According to DFT (r2SCAN), LaPtAsO in P4/nmm has a density of 9.39 g/cm³.
At the DFT (r2SCAN) level, Ca3Ga2N4 in C2/m shows a shear modulus of 66.8 GPa, a Young's modulus of 166 GPa, a Poisson ratio of 0.25, a density of 4.04 g/cm³, a hydrostatic bulk modulus of 109 GPa and a universal anisotropy index of 0.44. As measured, Ca3Ga2N4 (β, tetragonal) has a density of 4.195 g/cm³ (X-ray density).
At the DFT (r2SCAN) level, Sr5SnGe2 in I4/mcm shows a volume of 34.5 Å³/atom.
According to DFT (r2SCAN), CaNi2Si2 in I4/mmm has an absorption of a small sphere in water (400 to 700 nm) of 27 μm²/μm³ and an absorption of a small sphere in water (700 to 1350 nm) of 6.3 μm²/μm³.
According to DFT (r2SCAN), La2Mg3Co2Al in Cm has a states at the Fermi level of 0.63 per eV per atom.
According to DFT (r2SCAN), LiVO2Cl2 in P21 has an electron mass within layers of 1.9 m_e, an electron density of states mass of 4.6 m_e, an effective density of conduction states at 300 K of 2.5e+20 per cm³, a distance to the next conduction band of 0.01 eV, a hole mass of 1.4 m_e and a hole mass within layers of 0.98 m_e.
At the DFT (r2SCAN) level, Ba2PtSn in P21/m shows an absorption of a small sphere in water (400 to 700 nm) of 17 μm²/μm³ and an absorption of a small sphere in water (700 to 1350 nm) of 5.4 μm²/μm³.
At the r2SCAN+rVV10 level, BaAuBi2 in Cmcm shows a states at the Fermi level of 0.38 per eV per atom.
At the DFT (r2SCAN) level, Pt5SnP in P4/mmm shows a unscreened plasma energy of free electrons of 4.16 eV, a least unscreened plasma energy over polarisations of 3.88 eV, a sunlight absorbed by an opaque piece of 44 %, a daylight through a 10 nm film of 18 % and a mean interband ε2 from 800 to 2500 nm of 29.
At the hybrid DFT (HSE06) level, BaMnF4 in Cmc21 shows a calculated least direct gap of 5.27 eV.
According to DFT (r2SCAN), CaPdAl6 in P4/mmm has an elastic constant (C11) of 144 GPa, an elastic constant (C12) of 27.3 GPa, an elastic constant (C13) of 65.8 GPa, an elastic constant (C33) of 129 GPa, an elastic constant (C44) of 48.2 GPa and an elastic constant (C66) of 36.0 GPa.
At the DFT (r2SCAN) level, TaVP4 in Cm shows a reflectance (450 nm) of 47 %, a reflectance (550 nm) of 47 %, a reflectance (633 nm) of 48 % and a reflectance (650 nm) of 48 %.